First-principles data

Compound  Space group  Case  Method  Remark  Result
ZnInGaO4  R3m  Sb on Ga's site, ordered model, neutral, averaged over directions  PBEsol (partly with r2SCAN force constants) + T-matrix and Boltzmann transport  the same calculation in r2SCAN missed its lab check; the real, disordered material conducts heat much less well  κph (T = 300 K, n_def = 1 × 10¹⁷ cm⁻³) 23.2 W/m-K; lattice component of the thermal conductivity at room temperature with 1 × 10¹⁸ defects per cm³ 23.0 W/m-K; κL at room temperature with 1 × 10¹⁹ defects/cm³ 21.3 W/m-K; lattice thermal conductivity (LTC) with 1 × 10^20 defects/cm^3 at room temperature 15.9 W/m-K; phonon heat conductivity for 1 × 10²¹ defects per cubic centimeter at room temperature 8.16 W/m-K
vacuum-separated Hf0.5Zr0.5O2 (001) slab containing 12 cation planes and constructed from the non-centrosymmetric orthorhombic structure (space group Pca2_1)  -  2 H2O adsorbed per side and 1 H⁺ moved to the negative side from the positive side for every 26 Å², alternately stacked Hf and Zr planes, polar direction parallel to c  one-shot HSE06 on r2SCAN+rVV10 orbitals and geometries  not checked against measurements  surface energy (mean of both faces, relative to the crystal and free H2O at 0 K) -0.09 J/m²; energy with respect to the bulk monoclinic (P21/c) phase and isolated H2O at 0 K 54.6 meV per cation; bulk energy of the parent phase with respect to monoclinic P21/c bulk 66.7 meV per cation